Simulation summary

NbV3O8 (Pm), neutral V vacancy (site 1 of 3), 24-atom cell / HSE06 / near-Fermi-level density of states (DOS, window half-width ≈ 0.4 eV): 0.003 states/eV per atom / M_tot per cell: 3 μ_B / maximum local spin moment: 0.789 μ_B
Nb2CSSe (P3m1, No. 156), Si on the C site, 1 out of 7 / r²SCAN+SOC / near-Fermi-level density of states (DOS, window half-width ≈ 0.4 eV): 0.285 states/eV per atom
AuCu2 (P63/mmc, No. 194) / LDA / near-Fermi-level density of states (DOS, window half-width ≈ 0.4 eV): 0.285 states/eV per atom
La8AgGa2 (C2/m, No. 12) / PBEsol / near-Fermi-level density of states (DOS, window half-width ≈ 0.4 eV): 1.159 states/eV per atom / modulus of rigidity (Hill average): 10.42 GPa / polycrystalline Young's modulus (Hill): 28.71 GPa / Voigt-Reuss-Hill Poisson ratio ν_VRH: 0.377 / speed of sound (longitudinal, polycrystalline): 2.755 km s⁻¹ / polycrystalline transverse sound velocity: 1.222 km s⁻¹